| crystal | space group | case | functional | remark | formation energy [eV/atom] |
|---|---|---|---|---|---|
| Y2Ag6Al | C2/m, monoclinic | - | DFT (r2SCAN) | - | -0.24 |
| Ag3InSnBi | R3 | - | OFR2 | doubtful: it includes the strain energy of another functional's geometry | 0.10 |
| Sc3InO6 | R3, rhombohedral | - | DFT (r2SCAN) | - | -3.35 |
| CrAg2 | Cmcm, orthorhombic | - | vdW-DF-cx | not the ground state; doubtful: it includes the strain energy of another functional's geometry | 0.46 |
| InSeCl7 | P1, triclinic | - | SG4 | doubtful: it includes the strain energy of another functional's geometry | -0.63 |
| ordered MgSe0.8Te0.2 | R3m, rhombohedral | - | GAM | - | -0.73 |
| C6H8FNTe2 | P41, tetragonal | - | rVV10 | - | -0.03 |
| Au2HgGeTe2S2 | C2 | - | vdW-DF3-opt2 | doubtful: it includes the strain energy of another functional's geometry | -0.07 |
| Mg5PrY2 | I4/mmm | - | MS-B86bl | doubtful: it includes the strain energy of another functional's geometry | -0.11 |
| MoSSe | Pm, monoclinic | - | PET-OMat-S (machine-learned potential) | doubtful: it includes the strain energy of another functional's geometry | -0.77 |
| PuZn2 | Fd-3m, cubic | - | DFT (r2SCAN) | - | -0.30 |
| Cr2TiW2N5 | P-6m2, hexagonal | P-6m2 order with 10% unlike pairs | DFT-PBEsol | - | -0.79 |